Simulation summary

Ge1 Mn1 O5 Y1 [P-1, No. 2] was studied in r2SCAN+U, where its lattice vibrational free energy at 50 K equals 70 meV/atom, its lattice vibrational free energy at 100 K equals 69 meV/atom, its lattice vibrational free energy at 200 K equals 60 meV/atom, its lattice vibrational free energy at 298 K equals 45 meV/atom, its lattice vibrational free energy at 600 K equals -38 meV/atom and its lattice vibrational free energy at 1000 K equals -203 meV/atom.
Within r2SCAN + SOC, negative charge carriers (e⁻) in gray arsenic [R-3m, No. 166] (remark: The undoped crystal's own electrons and holes change the coefficient by 10 μV/K or more up to 10²⁰ per cm³ at 300 K, up to 10²¹ at 600 K and up to 10²¹ at 900 K, and the second set's often at heavier doping and lower temperature too. Those values, of which some even have their sign reversed, hang on the overlap, and on giving electrons and holes the same relaxation time. r2SCAN can close a real gap. HSE06 gives these bands no gap) is found to have a Seebeck coefficient α for a doping density of 1e+18/cm³ at 900 K of 17 μV K⁻¹, a Seebeck coefficient α for a doping density of 1e+19/cm³ at 900 K of 16 μV K⁻¹, a Seebeck coefficient α for a doping density of 1e+20/cm³ at 900 K of 12 μV K⁻¹ and a Seebeck coefficient α for a doping density of 1e+21/cm³ at 900 K of -56 μV K⁻¹.
Within r2SCAN+U, strontium cobaltite [R-3m, No. 166] is found to have a % change in a per 1% change in cell volume of 0.34 and a percentage lattice strain Δc/c at 1% volume dilatation of 0.31.
Nb3O5 [Cc] was studied in PBEsol+U, where its clamped-ion dielectric permittivity ε(∞) equals 7.15, its ionic contribution to the dielectric constant equals 7.93, its n equals 2.67, its birefringence δ equals 0.068, its normal-incidence reflectance below the band gap equals 0.207 and its electronic polarisability equals 16.2 Å³ per formula unit.
Holes in CdGaAsS [R3m] was studied in HSE06 + SOC, where its Seebeck coefficient α for a doping density of 1e+18/cm³ at 300 K equals 360 μV K⁻¹, its Seebeck coefficient α for a doping density of 1e+19/cm³ at 300 K equals 184 μV K⁻¹, its Seebeck coefficient α for a doping density of 1e+20/cm³ at 300 K equals 91 μV K⁻¹ and its Seebeck coefficient α for a doping density of 1e+21/cm³ at 300 K equals 32 μV K⁻¹.
Within r2SCAN + SOC, hole-type charge carriers in bismuth selenite [P21/c, No. 14] (remark: The holes are so heavy that they may hop rather than move in bands, which the calculation assumes) is found to have a Seebeck coefficient α for a doping density of 1e+18/cm³ at 600 K of 771 μV K⁻¹, a Seebeck coefficient α for a doping density of 1e+19/cm³ at 600 K of 573 μV K⁻¹, a Seebeck coefficient α for a doping density of 1e+20/cm³ at 600 K of 374 μV K⁻¹ and a Seebeck coefficient α for a doping density of 1e+21/cm³ at 600 K of 176 μV K⁻¹.
Within HSE06 + SOC, Al5Sb3Te3 [Pmm2] is found to have an intrinsic electrical conductivity divided by the relaxation time at 900 K of 0.0012 ×10¹⁸ per Ω m s.
Au1 In3 O6 [P-1, No. 2] was studied in DFT-r2SCAN, where its ΔE_hull equals 31 meV/atom, its cohesive energy of the solid equals 4.17 eV per atom, its density equals 8.56 g/cm^3 and its ΔE_f with SOC equals -1.411 eV per atom.